Simulation summary

Q: What does r²SCAN on HSE06 geometries give for a chlorine–titanium defect pair (Cl_C–Ti_Si) in 4H-silicon carbide (4H polytype, charge -1, spin 1, on the quasi-cubic site of C and the quasi-cubic site of Si, about Cs symmetry, nucleus: Si with 4 C at 1.81 to 1.91 Å, 3.17 Å from the atom with the most spin, mean of 2 alike) (remark: the isotropic part lacks core polarization)?
A: The isotropic ²⁹Si hyperfine coupling a is -9.78 MHz and the axial ²⁹Si hyperfine coupling b (A∥ = a + 2b) is -0.53 MHz.

Q: What does r²SCAN on HSE06 geometries give for a substitutional chlorine dopant in silicon (Si) (charge 0, spin 1/2, about C1 symmetry, nucleus: Si with 4 Si at 2.35 to 2.36 Å, 3.65 Å from the atom with the most spin) (remark: may be spin-contaminated; the isotropic part lacks core polarization)?
A: The isotropic ²⁹Si hyperfine coupling a is -32.2 MHz and the axial ²⁹Si hyperfine coupling b (A∥ = a + 2b) is -2.66 MHz.

Q: What does HSE06 give for a manganese-on-hafnium substitution in hafnium orthosilicate (HfSiO4) in I41/amd (charge 0, spin 3/2, about C2v symmetry, nucleus: Si with 4 O at 1.63 to 1.64 Å, 3.68 Å from the atom with the most spin, mean of 2 alike) (remark: the isotropic part lacks core polarization)?
A: The isotropic ²⁹Si hyperfine coupling a is -3.55 MHz and the axial ²⁹Si hyperfine coupling b (A∥ = a + 2b) is -0.44 MHz.

Q: What does r²SCAN on HSE06 geometries give for an oxygen–silicon defect pair (O_N–Si_N) in beta-silicon nitride (charge -1, spin 1/2, on the N site with 3 Si at a mean 1.74 Å and the N site with 3 Si at a mean 1.74 Å, about C1 symmetry, nucleus: Si with 3 N at 1.75 to 1.78 Å, with the most spin) (remark: the isotropic part lacks core polarization)?
A: The isotropic ²⁹Si hyperfine coupling a is -1085 MHz and the axial ²⁹Si hyperfine coupling b (A∥ = a + 2b) is -48.7 MHz.

Task: estimate the DD-PBE0 on HSE06 geometries result for a cobalt-on-silicon substitution in disilicon dinitride oxide (Si2N2O) in Cmc21 (charge 0, spin 5/2, about C1 symmetry, nucleus: Si with 1 O at 1.62 Å and 3 N at 1.71 to 1.73 Å, 3.06 Å from the atom with the most spin) (remark: the isotropic part lacks core polarization).
Answer: isotropic ²⁹Si hyperfine coupling a -1.32 MHz and axial ²⁹Si hyperfine coupling b (A∥ = a + 2b) -0.58 MHz

Task: estimate the DD-PBE0 on HSE06 geometries result for a gallium–vacancy defect pair (Ga_Si–V_Si) in zinc-blende SiGe (an ordered alloy, charge 0, spin 1/2, about C1 symmetry, nucleus: Si with 4 Ge at 2.38 to 2.40 Å, 2.4 Å from the atom with the most spin) (remark: the isotropic part lacks core polarization).
Answer: isotropic ²⁹Si hyperfine coupling a -7.92 MHz and axial ²⁹Si hyperfine coupling b (A∥ = a + 2b) -4.00 MHz

Q: What does r²SCAN on HSE06 geometries give for Al on Si's site next to interstitial K in alpha-quartz SiO2 in P3221 (charge +1, spin 1/2, about C1 symmetry, nucleus: Si with 4 O at 1.60 to 1.63 Å, 3.47 Å from the atom with the most spin) (remark: HSE06, which gave the structure, may spread the hole too far; the isotropic part lacks core polarization)?
A: The isotropic ²⁹Si hyperfine coupling a is 14.4 MHz and the axial ²⁹Si hyperfine coupling b (A∥ = a + 2b) is 0.42 MHz.